DFT results

Bi2 La1 Li1 in #129 / r²SCAN+rVV10 / ρλ along the worst axis 157 ×10⁻¹⁶ Ω m²
Hf3ZrRh4 in R-3m / DFT-r2SCAN / ρλ along the worst axis 13.0 ×10⁻¹⁶ Ω m²
Mg14GaSn in Amm2 / DFT-r2SCAN / ρλ along the worst axis 16.4 ×10⁻¹⁶ Ω m²
Al3 Ca1 Ge2 Mg2 Pt1 in #38 / DFT-r2SCAN / ρλ along the worst axis 31.0 ×10⁻¹⁶ Ω m²
Ta2WMo8 in C2/m / DFT-r2SCAN / ρλ along the worst axis 10.4 ×10⁻¹⁶ Ω m²
P2 Pd2 Pt5 in #2 / DFT-r2SCAN / ρλ along the worst axis 15.9 ×10⁻¹⁶ Ω m²
MgTi2NiPt2Zn2 in P-4m2 / DFT-r2SCAN / ρλ along the worst axis 62.3 ×10⁻¹⁶ Ω m²
Fe4 Ga1 Y4 in #12 / DFT-r2SCAN / ρλ along the worst axis 40.9 ×10⁻¹⁶ Ω m²
Al3 Ga2 Zn3 in #71 / DFT-r2SCAN / ρλ along the worst axis 7.80 ×10⁻¹⁶ Ω m²
Au3 Si1 Y2 in #69 / DFT-r2SCAN / ρλ along the worst axis 21.7 ×10⁻¹⁶ Ω m²
Ge2 Nd2 Zn15 in #166 / DFT-r2SCAN / ρλ along the worst axis 22.7 ×10⁻¹⁶ Ω m²
Co1 Mo1 Ti6 in #139 / DFT-r2SCAN / ρλ along the worst axis 24.3 ×10⁻¹⁶ Ω m²
Al4 Ba1 Ge2 Pt1 in #166 / DFT-r2SCAN / ρλ along the worst axis 28.8 ×10⁻¹⁶ Ω m²
Pd1 Se2 in #12 / DFT-r2SCAN / ρλ along the worst axis 32.5 ×10⁻¹⁶ Ω m²
Cr2 O24 P6 Sn1 V3 in #1 / r²SCAN+U / ρλ along the worst axis 976 ×10⁻¹⁶ Ω m² / current spin polarisation P 100 %
Co11 Ti1 Y1 in #44 / DFT-r2SCAN / ρλ along the worst axis 17.2 ×10⁻¹⁶ Ω m² / current spin polarisation P 65 %